First-principles data

## sanmartinite (ZnWO4), (010) surface plane, terminated by 2 O, with Zn beneath
DFT (r2SCAN) results
outer atoms move out from slab middle (O): 0.02 Å

## Ni8GeSi7 (P-1), (010) surface, ending in Ni over Si, Ni, Si and Ge
DFT (r2SCAN) results
outer atoms move out from slab middle (Ni): -0.13 Å

## Zr4Cr4Si7(110) surface (I4/mmm), terminated by 0.5 Si (out of 3 Si), with half a plane of Cr, 2.5 Si (out of 3 Si) and 2 Si beneath
DFT (r2SCAN) results
outer atoms move out from slab middle (Si): -0.11 Å

## InGeSe3(10-12) surface (P-31m), Se-terminated, with Se, InGe, Se and Se beneath
r2SCAN+rVV10 results
outer atoms move out from slab middle (Se): -0.06 Å

## Sn5Se4(001) surface (P2_1/c), Sn-terminated, with Se beneath
r2SCAN+rVV10 results
outer atoms move out from slab middle (Sn): -1.03 Å

## BaCaSn2O6 (Pmn21), (010) surface, ending in 2 O over BaSn2O
DFT (r2SCAN) results
outer atoms move out from slab middle (O): -0.30 Å

## Cu2InGaO4(10-11) surface (P-3m1), terminated by half a plane of In, with O beneath
DFT (r2SCAN) results
outer atoms move out from slab middle (In): 0.17 Å

## SiSe2 (P21/c), (110) surface, ending in Se over Se and SiSe2
r2SCAN+rVV10 results
outer atoms move out from slab middle (Se): 0.70 Å

## SrAu3In3(010) surface (Pmmn), terminated by half a plane of SrAuIn, with In beneath
DFT (r2SCAN) results
outer atoms move out from slab middle (Sr): -0.44 Å
outer atoms move out from slab middle (Au): -0.28 Å
outer atoms move out from slab middle (In): -0.22 Å

## Ge(SeO3)2(001) surface (P2_1/c), O-terminated, with Se beneath
DFT (r2SCAN) results
outer atoms move out from slab middle (O): 0.09 Å

## Zr3C2N (P-3m1), (10-12) surface, ending in Zr3C2N over Zr3C2N
DFT (r2SCAN) results
outer atoms move out from slab middle (C): -0.02 Å
outer atoms move out from slab middle (Zr): -0.11 Å
outer atoms move out from slab middle (N): -0.07 Å

## MnRuO4(110) surface (I4_1md), terminated by 2 O, with MnRu beneath
DFT (r2SCAN) results
outer atoms move out from slab middle (O): 0.13 Å

## DyCrB4(100) surface (Pbam), terminated by B (out of DyCrB2), with B, DyCrB (out of DyCrB2) and B beneath
DFT (r2SCAN) results
outer atoms move out from slab middle (B): -0.31 Å

## Fe(BF4)F(001) surface (C2/c), terminated by half a plane of Fe, with F beneath
r2SCAN+U results
outer atoms move out from slab middle (Fe): -1.41 Å

## tetragonal perovskite SrTaO2N(100) surface, O-terminated, with SrTaN beneath
DFT (r2SCAN) results
outer atoms move out from slab middle (O): -0.19 Å

## BaPt2P (I41/amd), (101) surface, ending in half a plane of Pt over Ba
r2SCAN+rVV10 results
outer atoms move out from slab middle (Pt): -0.11 Å

## La6AsTe3S2 (C2/m), (131) surface, ending in 3 La over AsTe3S2
r2SCAN+rVV10 results
outer atoms move out from slab middle (La): -0.22 Å

## InGeTe2(10-11) surface (R-3m), terminated by half a plane of In, with Te beneath
r2SCAN+rVV10 results
outer atoms move out from slab middle (In): 0.07 Å

## Li2ZnSnSe4(010) surface (Pc), LiZnSe2-terminated, with LiSnSe2 beneath
DFT (r2SCAN) results
outer atoms move out from slab middle (Zn): -0.63 Å
outer atoms move out from slab middle (Se): 0.12 Å
outer atoms move out from slab middle (Li): -0.22 Å

## Zr2N(001) surface (P4_2/mnm), Zr2N-terminated, with Zr2N beneath
DFT (r2SCAN) results
outer atoms move out from slab middle (Zr): -0.11 Å
outer atoms move out from slab middle (N): -0.14 Å

## Heusler Pd2TiIn(110) surface, Pd2TiIn-terminated, with Pd2TiIn beneath
DFT (r2SCAN) results
outer atoms move out from slab middle (Pd): -0.13 Å
outer atoms move out from slab middle (Ti): -0.12 Å
outer atoms move out from slab middle (In): 0.18 Å

## Rh2S3 (Pbcn), (010) surface, ending in S over 2 S
DFT (r2SCAN) results
outer atoms move out from slab middle (S): -0.06 Å

## MgGa2(10-12) surface (P6_3/mmc), terminated by half a plane of Mg, with Ga beneath
DFT (r2SCAN) results
outer atoms move out from slab middle (Mg): 0.02 Å

## BaSrAg2(100) surface (Amm2), terminated by half a plane of SrAg, with BaAg beneath
DFT (r2SCAN) results
outer atoms move out from slab middle (Sr): -0.08 Å
outer atoms move out from slab middle (Ag): -0.01 Å